According to DFT (r2SCAN), NaLiMoO4 (space group Cmcm) has a computed smallest direct gap of 4.76 eV.

At the HSE06 with charged-cell correction level, MoS2, doped with 10^20.7 cm⁻³ Nb, grown at 1100 °C with anion share 0.7 shows an acceptor ionization energy EA of 0.167 eV.